adsorbed CH3C(CH2)NC(CH3)NC(CH2)CH3 on the Ni-terminated (100) surface of δ-Ni2Si (axis convention b < a < c) by rev-vdW-DF2 → shortest adsorbate-to-substrate C–Ni bond distance 2.06 Å, shortest adsorbate-to-substrate N–Ni bond distance 1.92 Å, shortest adsorbate-to-substrate N–Si bond distance 1.84 Å, longest C-C bond length in the adsorbate 1.51 Å, longest C–N bond in the adsorbed species 1.45 Å
cyclo[CCHCHCHCH] adsorbed on Ni(111) by rev-vdW-DF2 → shortest adsorbate-to-substrate C–Ni bond distance 1.92 Å, longest C-C bond length in the adsorbate 1.47 Å, d_C–H of the adsorbed species 1.09 Å
CHCHCHCHC* on Al/Ni-terminated NiAl(110) by rev-vdW-DF2 → shortest adsorbate-to-substrate C–Ni bond distance 1.93 Å, shortest adsorbate-to-substrate C–Al bond distance 2.15 Å, shortest adsorbate-to-substrate H–Ni bond distance 1.76 Å, longest C-C bond length in the adsorbate 1.43 Å, longest C–H bond in the adsorbed species 1.16 Å